Simulation summary

Calculations on YAu5 (P-62m) with r²SCAN yield a reflectance (450 nm) of 38 %, a reflectance (550 nm) of 53 %, a reflectance (633 nm) of 56 % and a reflectance (650 nm) of 57 %.
Calculations on Mn3YBa4O12 (#166) with r2SCAN+U yield an electrons per atom (filled shells, O 2p) of 5.1 and a band centre from the Fermi level (filled shells, O 2p) of -1.93 eV.
With r²SCAN, we obtain for Sn3PtPd4Ba2 (#115) a width of hyperbolic range of 0.00 eV and a mean interband ε2 from 800 to 2500 nm of 27.
Calculations on KVP2S7 (C2) with HSE06 yield a calculated least direct gap of 2.45 eV.
With HSE06, we obtain for CrLaOSe2 (#12) a calculated least direct gap of 1.01 eV.
With r²SCAN, we obtain for Fe6ZnGe (P-6m2) a colour CIELAB (L*) of 80, a colour CIELAB (a*) of 0.00, a colour CIELAB (b*) of 0.00 and a colour CIELAB (C*) of 0.00.
Calculations on Nb5Fe (P4/mmm) with r²SCAN yield a calculated band gap of 0.00 eV.
With r2SCAN+U, we obtain for Ni2CoTi3(PO4)6 (P1) an energy above hull of 28 meV/atom and a density of 3.43 g/cm³.